Simulation summary

According to HSE06, P on Al's site in ScAl7N8 (Cm) (an ordered alloy, on the 2a site with 4 N neighbours at a mean 1.91 Å) (remark: a charge may not be stable; the host's gap may be too narrow) has a (2-/4-) thermodynamic transition level below the conduction band edge of 0.21 eV. According to HSE06-D3(BJ)//r2SCAN+rVV10, the reaction O-Ni(acac)* + H2O + H2O → O-Ni(OH)* + Hacac + H2O (co-reactant's ligand exchange; following O-H* + Ni(acac)2 → O-Ni(acac)* + Hacac; the grafted Ni is bonded to one O and one OH of the surface) on α-cristobalite SiO2(101) with 4.9 single silanols per nm² (1.63 nm² cell) (remark: r2SCAN+rVV10 missed its lab check on barriers; no saddle was found) has an activation barrier relative to the adsorbed state of 2.63 eV. According to LAK with a full core hole on r2SCAN geometries, an O atom (of a hydroxyl; neighbours Ga at 1.85 Å (which has 4 O), Ga at 1.87 Å (4 O); H at 1.053 Å; 1.05 Å from the defect) at interstitial H (charge +1; as a hydroxyl; nearest metals Ga at 2.2 Å, Ga at 2.4 Å, Ga at 2.6 Å, Ga at 3.1 Å and Zn at 3.3 Å) in amorphous gallium-zinc oxide (2:1 Ga:Zn) (smeared by 1 eV, energy axis anchored to the peak position measured for ZnO) (remark: such values missed their lab check; a learned potential made the glass) has an onset energy of the oxygen K-edge NEXAFS spectrum at the 0.25 Mb level of 533.94 eV, an E$_{centroid}$ (O K-edge XAS, 528–548 eV) of 539.91 eV, an O K-edge NEXAFS peak position (1st of 2) of 536.6 eV and an energy of the 2nd of 2 peaks in the O K-edge XANES of 540.1 eV. According to LDA on rescaled PBEsol geometries, the step along [001] on the (110) surface of Ir (Fm-3m) (unreconstructed, one layer high, from the vicinal (430) surface with terraces 9.5 Å wide) (remark: rough, as it depends on the slab's thickness; such dipoles came out smaller than the few measured ones) has a step dipole moment per repeat unit (positive when it reduces the work function) of 0.035 D. According to r2SCAN-D4 on a saddle from the learned potential OrbMol-v2, the gas-phase oxidative addition Cu(acac) + SiH4 → CuH(SiH3)(acac) (acac: acetylacetonate) (remark: not checked against measurements; DFT didn't confirm this saddle) has an electronic energy of the step 1 of 2 transition state on the triplet surface relative to separated reactants of 165.2 kJ/mol and an electronic energy of the step 2 of 2 transition state on the triplet surface relative to separated reactants of 192.0 kJ/mol. According to DD-RSH-CAM, B on Se's site in rhombohedral Bi2Se3 (R-3m) (on the 3a site with 6 Bi neighbours at a mean 3.07 Å) (remark: a charge may not be stable; a further charge may be stable; this method missed its lab check) has a lowest stable defect charge state of -3 e. According to HSE06, the $\mathrm{F_{i}}$ defect in orthorhombic ordered Mg$_{0.5}$Zn$_{0.5}$O (Pmc2$_1$, #26) (alloy with ordered site occupancies) (remark: a lower state may be missing; the guest may have taken a host atom's site; the host's gap may be too narrow; this method missed its lab check) has a (+/-) thermodynamic transition level above the valence band edge of 1.65 eV and a (+/-) thermodynamic transition level below the conduction band edge of 2.21 eV. According to rev-vdW-DF2//r2SCAN+rVV10, the reaction N(surface) + 3/2 F2(g) → 3 F(surface) + 1/2 N2(g) on F-modified AlN(0001) surface (3 F per 4 top Al) after exchanging 4.0 N per nm² for 3 F each (surface unit cell of 1.00 nm²) (remark: not checked against measurements; a rebuilt layer, which a real surface needn't reach; the polar slab has an unscreened field) has a mean energy change of the reaction on going from zero to this coverage of -11.36 eV. According to PBEsol ΔSCF on r2SCAN+rVV10 geometries, a surface Ti atom (bonded to 3 N, and to O and Ru of the adsorbate; 0.2 Å above the adsorbate-free surface's top heavy atom) beside reacted RuO4 (split into Ru (on Ti) and 4 × O (on Ti)) on bare TiN(111), ending in Ti (adsorbate coverage of 1.08 per nm²) (remark: its lab check passed, but had no case like this; its calibration, in a metal, may not carry over; other products may be lower) has a Ti 2p3/2 core-level binding energy (CLBE, Fermi-level reference, aligned to one measured peak) of 454.63 eV. At the r2SCAN level, V_O with added N near the a-Al$_2$O$_3$/a-InGaZnO$_4$ interface (within non-crystalline Al$_2$O$_3$, 1.2 Å from interface no. 1) (remark: one site in one model; one charge is only metastable; includes a wider rearrangement of the stack; the same calculation in HSE06 missed its lab check) shows a (+2/+1) charge transition level above the VBM of amorphous InGaZnO$_4$ of 2.15 eV. According to HSE06, a nearest-neighbor $\mathrm{Li_{Ga}}$–$\mathrm{In_{Ga}}$ pair in hexagonal GaN (charge 0, spin 1, about C1 symmetry, nucleus: Li with 4 N at 1.91 to 2.26 Å, part of the defect, 2.26 Å from the atom with the most spin) has a smallest-magnitude principal value of the ⁷Li hyperfine tensor of -4.31 MHz, a ⁷Li principal hyperfine coupling constant of intermediate magnitude of -5.88 MHz and a ⁷Li A-tensor eigenvalue with the largest absolute value of -9.60 MHz. According to r2SCAN+rVV10, TDMAHf on bare GaP (110) (intact molecule, surface coverage 0.80 nm^-2) (remark: this method missed its lab check) has an adsorbate binding energy E$_b$ (more negative = stronger binding) of -2.41 eV. According to transition-state theory on r2SCAN+rVV10 with PBEsol's prefactor, a single Ag adatom at a close-packed step of V(110) (remark: this method missed its lab check on barriers; the program warned about an electronic state) has a terrace site-to-site jump frequency per path at 25 °C of 3.2e+09 s⁻¹, a terrace site-to-site jump frequency per path at 100 °C of 1.1e+10 s⁻¹ and a terrace site-to-site jump frequency per path at 250 °C of 4.1e+10 s⁻¹. At the rev-vdW-DF2 level, an R-type BN bilayer whose stacking order changes from Ab Bc to Ab Ca as one layer slides over the other (vertical pressure P$_z$ = 2 GPa, site labels in bottom-up order, uppercase anions) (remark: not checked against measurements) shows a maximum interlayer shear stress of 420 MPa. According to HSE06-D3(BJ) on r2SCAN+rVV10 geometries, one H atom on free-standing monolayer 1H-WS2 with one S vacancy in the upper face (remark: barely checked against measurements) has a ΔE vs a pristine-sheet adatom (deepest site) of -2.16 eV. According to HSE06+D3(BJ)//r2SCAN+rVV10, a single Bi adatom on monolayer 1T-PtSe2 (unreacted with the surface) (remark: the same calculation in r2SCAN+rVV10 missed its lab check) has an energy gain on adsorption of an isolated atom, E(slab) + E(free atom) − E(adatom/slab) of 0.85 eV. According to ωB97X-D3(BJ), the transition state for protolytic elimination of CH$_4$ from Ti(CH$_3$)Cl$_3$ + CH$_3$CH(CH$_3$)OH to form Ti(CH$_3$CH(CH$_3$)O)Cl$_3$ in the gas phase (via the spin-singlet route) has a length of the forming H–C bond of 1.41 Å and a Mayer bond order (MBO) of the H–C bond being formed of 0.39. According to DD-r2SCAN, the $\mathrm{V_{Al}}$ defect in θ-Al$_2$O$_3$ (on Al bonded to 4 O at 1.77 Å on average, magnetization 2 μB per cell at charge +1 and 3 μB per cell at charge 0) (remark: the spin is unsure) has a configuration-coordinate difference ΔQ between the q = +1 and q = 0 equilibrium geometries of 5.92 amu^½ Å and a maximum ionic displacement between the +1 and 0 charge states of 0.92 Å. At the HSE06 level, the $\mathrm{K_{Te}}$ defect in paratellurite (TeO$_2$) shows a maximum stable charge state, q$_{max}$ of 1 e and a lowest stable defect charge state of -3 e. At the r2SCAN+rVV10 level, Zr-doped Sr$_5$Ti$_4$O$_{13}$ (Ruddlesden-Popper phase, 2 Ti replaced per 2 formula units) (lowest arrangement found, stress-free, space group Cc) (remark: not checked against measurements) shows a maximum oxygen offset with respect to its site in the ideal structure of 0.57 Å. According to DD-RSH-CAM, the $\mathrm{Ir_{Ti}}$ defect in rhombohedral lead zirconium titanium oxide Pb$_2$ZrTiO$_6$ (R3m, #160) (remark: spin-orbit coupling matters here, and is left out; less sure for a partly filled d or f shell) has a (2+/+) thermodynamic transition level above the valence band edge of 1.03 eV, a (2+/+) thermodynamic transition level below the conduction band edge of 3.39 eV, a (+/0) thermodynamic transition level above the valence band edge of 1.44 eV, a (+/0) thermodynamic transition level below the conduction band edge of 2.97 eV, a (0/-) thermodynamic transition level above the valence band edge of 1.84 eV and a (0/-) thermodynamic transition level below the conduction band edge of 2.58 eV. At the transition-state theory on rev-vdW-DF2//r2SCAN+rVV10 level, the reaction O-H* + AlMe2(OiPr) → O-AlMe(OiPr)* + CH4 (first ligand exchange) on hydroxylated (001) surface of anatase TiO$_2$, bearing 4.7 terminal OH groups per square nanometre (surface cell area 1.28 nm²) (remark: r2SCAN+rVV10 missed its lab check on barriers; a barrierless path may exist) shows a log10 of the rate coefficient in s⁻¹ for crossing the barrier out of the adsorbed state at 100 °C of 4.1, a log10 of the rate coefficient in s⁻¹ for crossing the barrier out of the adsorbed state at 200 °C of 5.9, a log10 of the rate coefficient in s⁻¹ for crossing the barrier out of the adsorbed state at 300 °C of 7.1 and a log10 of the rate coefficient in s⁻¹ for crossing the barrier out of the adsorbed state at 400 °C of 7.9. At the PBEsol (partly with r2SCAN force constants) + T-matrix and Boltzmann transport level, the $\mathrm{B_{i}}$ defect in rutile GeO$_2$ (charge state +3, free-carrier scattering neglected, defect concentration 1 × 10²⁰ cm⁻³, directionally averaged) (remark: the same calculation in r2SCAN missed its lab check on dopants that give free carriers; the defect's scattering is probably a little low) shows a lattice thermal conductivity suppression (1 − κ$_L$/κ$_L$,0) at 300 K of 28 % and a defect-induced thermal resistivity at 300 K of 8.4 m K/kW. According to r2SCAN, O vacancy close to the Si(111)/SiO$_2$ interface (depth 2.4 Å in a-SiO$_2$ from interface 1, site with 2 Si bonds, Fermi level at the Si valence-band maximum, referenced to O$_2$ molecules) (remark: one site in one model; the carrier is trapped on other atoms nearby; its rebonding leaves an atom further out short of a bond; not checked against measurements) has a formation energy of the defect with charge q = +1 of 6.43 eV. According to r2SCAN+rVV10, the etch step (*Ge)(*Si)(*SiH)GeF + HF(g) → (*Ge)(*Si)GeF2 + *SiH2 (HF breaking the Ge-Si dimer bond) on Si$_{0.5}$Ge$_{0.5}$(100)(2×1) with two H per dimer (one on each atom) (reacting Ge with initial Ge–F 1.77 Å, Ge–Si 2.40 and 2.46 Å and Ge–Ge 2.44 Å, 2.46 Å bond cleaved, 1.22 nm² supercell) (remark: not checked against measurements; one random arrangement of the alloy) has a pre-reaction adsorption energy (negative = favorable) of -0.57 eV and a reaction energy from separated reactants to product of -0.80 eV. According to LC-ωPBE-D3(BJ)/SMD//B3LYP-D4, the aqueous cleavage of the Ge-Ge bond of GeH(GeH3)2-GeH3 (a cluster model of germanium) by acid hydrolysis with H3O⁺ (3 further explicit waters, etchant at 1 mol/L, dissociative path) (remark: this method missed its lab check; no saddle was found, so a constrained structure stands in for it) has a free energy of the second transition state (formation of the Ge–O bond) relative to the isolated reactants at 25 °C of 149.5 kJ/mol. At the collision-limit rate theory on PBE0-D3(BJ)//ωB97X-D3(BJ) level, the vapor-phase ligand metathesis of Zr(CH$_3$)Cl$_3$ with Al(CH$_3$)$_3$ giving Zr(CH$_3$)$_2$Cl$_2$ and Al(CH$_3$)$_2$Cl (remark: not checked against measurements; no saddle was found, and the real rate may be far lower) shows an upper limit to log₁₀ k at 100 °C (high-pressure limit, k in cm³ molecule⁻¹ s⁻¹) of -12.2, an upper limit to log₁₀ k at 200 °C (high-pressure limit, k in cm³ molecule⁻¹ s⁻¹) of -11.4, an upper limit to log₁₀ k at 300 °C (high-pressure limit, k in cm³ molecule⁻¹ s⁻¹) of -10.9 and an upper limit to log₁₀ k at 400 °C (high-pressure limit, k in cm³ molecule⁻¹ s⁻¹) of -10.5. At the LAK on r2SCAN geometries level, a Zn atom (neighbours O at 1.94, 2.02, 2.05 and 2.23 Å; H at 1.66 Å; nearest metal In at 2.90 Å; 1.66 Å from the defect) at an O vacancy holding two H (charge 0; as two H on metals; the missing O was bonded to 2 In and 1 Zn; nearest metals Zn at 1.8 Å, In at 1.9 Å, In at 2.4 Å, In at 3.1 Å and Zn at 3.6 Å) in amorphous In-Zn oxide (In:Zn = 1:2) (remark: such values missed their lab check; a learned potential made the glass) shows a QCC C_Q for Zn-67 of -8.5 MHz and an electric field gradient asymmetry parameter of 0.72. At the r2SCAN level, an O atom (of a hydroxyl; neighbours Ga at 1.94 Å (which has 5 O), In at 2.31 Å (6 O); H at 0.968 Å; 0.97 Å from the defect) at interstitial H (charge +1; as a hydroxyl; nearest metals Ga at 2.4 Å, Ga at 2.6 Å, In at 2.8 Å, In at 3.1 Å and Zn at 3.3 Å) in underdense amorphous InGaZnO$_4$ of density 5.24 g/cm³ (remark: such values missed their lab check; a learned potential made the glass; includes a lasting rearrangement of the glass) shows a ¹⁷O quadrupolar coupling constant C_Q of -6.77 MHz and an electric field gradient asymmetry parameter of 0.84. According to optB88-vdW//rev-vdW-DF2, the reaction SiHCl3* → SiHCl2* + Cl* on Ni/Si-terminated NiSi(111) precovered with 1.9 dmap per nm² (1.54 nm² cell, dmap: 1-dimethylamino-2-propoxide) (remark: the same calculation in rev-vdW-DF2 missed its lab check on clean surfaces' barriers; the layer has a lower arrangement that the search missed; the clean surface was searched harder than the layer; the saddle is mainly another motion than the bond's breaking; the clean surface's cell may differ in width) has a TS energy shift, covered minus clean surface, gas-referenced of -0.40 eV. According to transition-state theory with Eckart tunneling on ωB97M-V//ωB97X-D3(BJ), the gas-phase protolysis Rh(hfac)(CO)2 + CH3CH(CH3)OH → Rh(CH3CH(CH3)O)(CO)2 + Hhfac (Hhfac: hexafluoroacetylacetone (enol), hfac: hexafluoroacetylacetonate) (remark: this method missed its lab check on rates; a lower saddle may exist) has a common logarithm of the high-pressure limiting rate coefficient in cm³ molecule⁻¹ s⁻¹ at 100 °C of -34.1, a common logarithm of the high-pressure limiting rate coefficient in cm³ molecule⁻¹ s⁻¹ at 200 °C of -30.2, a common logarithm of the high-pressure limiting rate coefficient in cm³ molecule⁻¹ s⁻¹ at 300 °C of -27.6 and a common logarithm of the high-pressure limiting rate coefficient in cm³ molecule⁻¹ s⁻¹ at 400 °C of -25.8. At the r2SCAN+rVV10 level, Ge-substituted Pca2₁ Hf$_{0.75}$Zr$_{0.25}$O$_2$, 6.25% of cation sites (zero stress, single Hf$_{23}$Zr$_7$Ge$_2$O$_{64}$ SQS, single domain, axis 1 ∥ long axis, axis 3 ∥ P (fluorite reference)) (remark: not checked against measurements; uncertain, as one strain is very soft) shows a piezoelectric charge constant d33 of -2.3 pm/V, a piezoelectric charge constant d31 of -7.0 pm/V, a piezoelectric charge constant d32 of -1.7 pm/V, a piezoelectric charge constant d15 of -7.3 pm/V and a piezoelectric charge constant d24 of 8.6 pm/V.